At the r2SCAN meta-GGA level, RaCoN3 [C2/m, no. 12] (remark: doubtful: the gap is so narrow that the bands may be crossed or inverted) shows a calculated energy band gap of 0.06 eV.

According to r2SCAN meta-GGA, ordered Ga0.4Al0.6Sb0.2P0.8 [Cm, no. 8] has a calculated energy band gap of 1.03 eV.

According to DFT (PBEsol), the Ba2YO3F (100) surface [P4/nmm, no. 129] (8.7 Å film) has a calculated energy band gap of 2.72 eV.

According to HSE06 hybrid DFT, a (001) film of Mg5In2Sn2 (about 12 Å thick (on the ordered crystal's own axes), with Al for the outermost In) has a calculated energy band gap of 0.00 eV.

According to HSE06 hybrid DFT, a (11-20) film of K2CuCoH6 (about 11 Å thick (on the ordered crystal's own axes)) has a calculated energy band gap of 2.22 eV.

According to HSE06 hybrid DFT, Hf2ZrRu3Ge2Si [Amm2, no. 38] has a calculated energy band gap of 0.00 eV.

According to r2SCANh, Ag2InSbSe4 [Aem2] has a calculated energy band gap of 1.93 eV.

According to HISS, a sheet of BiTe2 [C2/m, no. 12] (1 layer) has a calculated energy band gap of 1.37 eV.

According to DFT (PBEsol), the Hf6CuAs2 (10-10) surface [P-62m, no. 189] (12.7 Å film) has a calculated energy band gap of 0.00 eV.

At the HSE06 hybrid DFT level, ordered In0.4Ga0.6As0.2Sb0.8 [Imm2, no. 44] shows a calculated energy band gap of 0.34 eV.

According to HISS, a (001) film of Co3PtNi2 (about 10 Å thick) has a calculated energy band gap of 0.00 eV.

According to HSE06 hybrid DFT, the ZrNiGe (100) surface [P4/nmm, no. 129] (13.3 Å film) has a calculated energy band gap of 0.00 eV.

According to HSE06 hybrid DFT, La6RhCo2 [P-31m] has a calculated energy band gap of 0.00 eV.

At the HSE06 hybrid DFT level, the Cs4PtO4 (001) surface [I4/m, no. 87] (8.8 Å film) shows a calculated energy band gap of 1.11 eV.

At the HSE06 hybrid DFT level, the ordered Ta0.125Nb0.875 (100) surface [I4/mmm, no. 139] (6.9 Å film) shows a calculated energy band gap of 0.00 eV.

At the HSE06 hybrid DFT level, a (0001) film of TiZn3 (about 8 Å thick, with Pt for the outermost Zn) shows a calculated energy band gap of 0.00 eV.

At the BLYP level, the CdSnGe2O6 (001) surface [C2/c, no. 15] (10.5 Å film) shows a calculated energy band gap of 1.59 eV.

At the HSE06+D3(BJ) level, ZrCl2 [Fmm2, no. 42] shows a calculated energy band gap of 1.34 eV.

At the DFT-LDA level, the BiGaSe3 (010) surface [P2_1/m, no. 11] (3.9 Å film) shows a calculated energy band gap of 1.98 eV.

According to r2SCAN meta-GGA, the ordered Mg0.4Cd0.6Se0.6Te0.4 (11-20) surface [R3m, no. 160] (4.4 Å film) has a calculated energy band gap of 2.72 eV.

According to HSEsol, the (10-10) surface of Sc2As [P-62m] (6.3 Å film) has a calculated energy band gap of 0.00 eV.

According to HISS, a (001) film of Sc2ZrN3 (about 10 Å thick ({110} on the underlying cubic axes), with Y for the outermost Sc) has a calculated energy band gap of 0.00 eV.

At the rev-vdW-DF2 level, Bi6SeS5Te3 [Cm, no. 8] shows a calculated energy band gap of 0.48 eV.

At the MS-PBEl level, a (11-20) film of AlB2 (about 8 Å thick) shows a calculated energy band gap of 0.00 eV.